First-principles data

## Zr4BTe4 [C2/m]
r2SCAN results
ε_2^inter(3 eV): 11
ε_2^inter(5 eV): 10

## Y3Pd4As4 [Immm]
r2SCAN results
plasma frequency: 2.77 eV
root-mean-square Fermi velocity: 4.55 ×10⁵ m/s
bulk resistivity × electron mean free path: 30.9 ×10⁻¹⁶ Ω m²
minimum plasma frequency: 1.92 eV
ω_p,max: 3.13 eV
product of bulk resistivity and mean free path (ρ_0λ) along the optimal axis: 24.4 ×10⁻¹⁶ Ω m²

## Mg8Bi [I4/mmm]
r2SCAN results
worst-axis resistivity scaling figure of merit ρ_0 × λ: 15.2 ×10⁻¹⁶ Ω m²

## C10H4Fe2O7S [P-1]
r2SCAN+rVV10 results
electron DOS mass m_de: 10 mₑ
effective DOS N_c (T = 300 K): 7.9e+20 per cm³
E_CB2 − E_CB1: 0.00 eV
hole effective mass: 45 mₑ
hole density-of-states effective mass: 16 mₑ
N_V (300 K): 1.6e+21 per cm³